Computed values

We ran r2SCAN+rVV10 on a surface Hf atom (bonded to 6 O, and to O of the adsorbate; 3.0 Å below the adsorbate-free surface's top heavy atom) beside intact adsorbed SO2 on amorphous HfO2 with 6.7 OH per nm² (coverage 0.84 per nm²) (remark: one small patch, and a learned potential made the glass) and found that its shortest bond length Hf-O is 2.00 Å, its longest bond length Hf-O is 2.48 Å and its bond length Hf-O (to the adsorbate) is 2.20 Å.